{"compound": "WMoN2", "space_group": "P-6m2", "system": "(11-20) slab, d_slab = 7.1 Å", "method": "PET-OMAD-S (machine-learned potential)", "specific surface energy [J/m2]": 2.07}
{"compound": "Ga2Al3P3As2", "space_group": "Cm", "system": "(010) surface, 3.9 Å film", "method": "PET-OMAD-S (machine-learned potential)", "specific surface energy [J/m2]": 0.73}